DFT results

r2SCAN+U shifted to the HSE06 gap run on CrSn(PO4)2 (P21/m) finished: refractive index at long wavelengths = 1.73, electronic permittivity = 2.98, refractive index at 589 nm = 1.78, birefringence at long wavelengths = 0.018, birefringence at 589 nm = 0.081, onset of direct absorption at 1 per μm = 2.35 eV
r2SCAN+rVV10 run on Ac2 Pu1 S6 Tl3 (C2/m, monoclinic) finished: energy above hull = 38 meV/atom, cohesive energy = 4.72 eV/atom, density = 7.05 g/cm³, formation energy with spin-orbit coupling = -1.600 eV/atom
r2SCAN run on YRuIrP2 (I-4m2) finished: electrons per atom (filled shells, P 3p) = 3.4, band centre from the Fermi level (filled shells, P 3p) = -6.06 eV
r2SCAN run on Rh1 Ta2 V1 (P4/mmm, tetragonal) finished: hydrostatic bulk modulus = 225 GPa